Computed values

low-density a-InGaZnO4 (ρ = 5.24 g/cm³), H atom (of a hydroxyl; nearest O at 0.967 and 2.83 Å; its O has Zn at 2.15 Å (which has 5 O), In at 2.21 Å (6 O), In at 2.31 Å (5 O)) at interstitial H (charge -1; as a hydroxyl; nearest metals Zn at 2.6 Å, In at 2.7 Å, In at 2.7 Å, Ga at 3.0 Å and Ga at 3.3 Å) by LAK on r2SCAN geometries (remark: such values missed their lab check, which had only other elements; a learned potential made the glass; metals trap two of the electrons, and in HSE06 such forms are almost never as stable as charge +1; includes a lasting rearrangement of the glass) → electric quadrupole coupling constant C_Q of the ²H nucleus 0.304 MHz, EFG asymmetry parameter η 0.02